Simulation summary

DFT-HSE06 predicts that TaNiP8 (P-31c) has a theoretical band gap of 0.0 eV.